Compound, Symmetry, System, Theory, Remark, Result
Ag₅Au₆In, "Immm, no. 71", -, PET-MAD-S 1.6 (machine-learned potential), without LO-TO splitting, highest zone-center phonon 142 cm⁻¹
Ca₄Cl₄O₃S, "C2, no. 5", -, r2SCAN+D3(BJ), doubtful: the cell and its end members may not have kept one structure, energy of mixing from CaOCl and CaSCl in the C2/m structure 10.77 meV/atom
MgRh₄TiZn₂, "P4/mmm, no. 123", "Al(Zn) (site 1 of 2), sublattice concentration 1/8", vdW-DF2, doubtful: it includes the strain energy of another functional's geometry, substitution energy -1.75 eV
Au3Ag7Sn, P3m1, "neutral Ag-on-Au antisite, 33-atom cell, from the pure elements", DFT (r2SCAN), -, formation energy 0.09 eV
Mo₃Ta₃W₂, "Immm, no. 71", "(100) face, 6.4 Å slab", BLYP, "doubtful: the cells may differ in a second way, such as a distortion that only some of them made, so their differences needn't come from the stated change", density of states within about 0.2 eV of the Fermi level 1.179 states/eV per atom
FePt₂, "I4/mmm, no. 139", -, LDA+SOC, -, computed band gap 0.00 eV
CMoTi, "I4₁md, no. 109", "Mo-site vanadium, sublattice concentration 1/10", r2SCAN+D3(BJ)-ATM, -, substitution energy -0.50 eV
GaIrSc, "Pnma, no. 62", "(001) face, 7.5 Å slab", hybrid DFT (HSE06), -, density of states within about 0.2 eV of the Fermi level 0.617 states/eV per atom
Cu2CdSiSSe3, Cm, "Cl substituting for S, 1 in 4", DFT (PBEsol), -, substitution energy 1.37 eV
NaBTiO4, I-4, "(100) surface, 4.9 Å film", HISS, doubtful: it includes the strain energy of another functional's geometry, surface energy 0.54 J/m²
Hf₅Zn, "P4/mmm, no. 123", "(110) face, 8.9 Å slab", HSE03, doubtful: it includes the strain energy of another functional's geometry, surface energy 1.75 J/m²
La₈P₄S₃, "C2/m, no. 12", -, hybrid DFT (HSE06), -, volume 28.0 Å³ per atom
Cr₂N₅Zr₃, "C2/m, no. 12", -, HSE12s, -, density of states within about 0.2 eV of the Fermi level 0.248 states/eV per atom; spin polarisation near the Fermi level -0.82 %; largest spin moment on one atom 2.514 μB
CdLi₂O₄Si, "Pmn2₁, no. 31", "B(Si), sublattice concentration 1/4", DFT (r2SCAN), -, substitution energy 4.35 eV
Hf₃O, "P6₃22, no. 182", "(112̄0) face, 13.8 Å slab", r2SCAN+D3(BJ), -, density of states within about 0.2 eV of the Fermi level 0.633 states/eV per atom
Cu₅Pd₆V, "Cmmm, no. 65", "(010) face, 17.5 Å slab", r2SCAN+SOC, doubtful: it includes the strain energy of another functional's geometry, surface energy 1.65 J/m²
CoFe₄Sb₄, "I4/m, no. 87", -, SOGGA, -, magnetic moment 0.91 μB per atom
Sc2SiSe, R-3m, "(11-20) surface, 3.8 Å film", r2SCAN+SOC, -, ionization energy 4.48 eV
Co₃Ta, "P6₃/mmc, no. 194", -, SOGGA11, -, density of states within about 0.4 eV of the Fermi level 1.106 states/eV per atom
CaHg2, P6/mmm, "neutral Ca vacancy, 36-atom cell", r2SCAN+SOC, -, density of states within about 0.4 eV of the Fermi level 0.444 states/eV per atom
PtSn₃Sr, "Fmm2, no. 42", -, BEEF-vdW, -, density of states within about 0.4 eV of the Fermi level 0.364 states/eV per atom
Ga4Se3S, C2/m, "neutral Se-on-S antisite, 32-atom cell", DFT (LDA), -, computed widest gap near the Fermi level 0.933 eV; computed gap between filled and empty levels 0.933 eV
BaPtBi, P-6m2, -, DFT (PBEsol), -, density of states within about 0.4 eV of the Fermi level 0.644 states/eV per atom
Ag₄Mg₈Pd₂SiSn, "C2/m, no. 12", -, MGGAC, -, computed band gap 0.00 eV
Cu₇Pd₂, "P3̄1m, no. 162", "(101̄0) face, 7.8 Å slab", hybrid DFT (HSE06), -, computed band gap 0.00 eV
As₅GaIn₅P, "Cm, no. 8", -, DFT (PBEsol), -, formation energy -0.21 eV per atom
orthorhombic antiperovskite Ba₃GeO, -, "(100) face, 3.8 Å slab", DFT (r2SCAN), -, mean distance to the nearest neighbour 2.722 Å; distance between the film's outermost nuclei 2.316 Å; shortest distance between two atoms 2.518 Å
Ba6NO3F2, C2/m, "K substituting for Ba (site 2 of 2), 1 in 18", DFT (r2SCAN), -, lattice constant a 6.827 Å; lattice constant b 11.85 Å; lattice constant c 6.845 Å; mean distance from the doped site to its 6 nearest neighbours 2.898 Å; change in volume per atom -0.017 %
AlInPt₄Y₂, "P3̄m1, no. 164", "(101̄0) face, 11.5 Å slab", r2SCAN+SOC, -, work function 3.75 eV
As₂InSr₂, "Cmc2₁, no. 36", -, DFT (PBEsol), without LO-TO splitting, highest zone-center phonon 177 cm⁻¹
Sr2Ni2As2N, C2/m, -, DFT (PBEsol), -, elastic Debye temperature 303.8 K
ε-iron monosilicide, -, "Ir(Si), 12.5% Ir substitution", HLE17, "doubtful: the moment doesn't fit the electron count, so bands are partly filled on this k-mesh", net spin moment of the cell 14.38 μB; largest spin moment on one atom 2.367 μB